Computed values

| Formula | Functional | Remark | lg(k_fwd/s⁻¹) at 200 °C | lg(k_fwd/s⁻¹) at 300 °C | lg(k_fwd/s⁻¹) at 400 °C |
|---|---|---|---|---|---|
| Si₂Cl₆* → SiCl₂SiCl₃* + Cl* on Si-terminated ZrSi₂(021) (c < a < b) | harmonic transition-state theory on RPBE//rev-vdW-DF2 | an adsorbed state has a lower form, perhaps behind a barrier; DFT didn't follow the whole path; the reactant is unbound in this method, so this means little | 4.3 | 5.6 | 6.6 |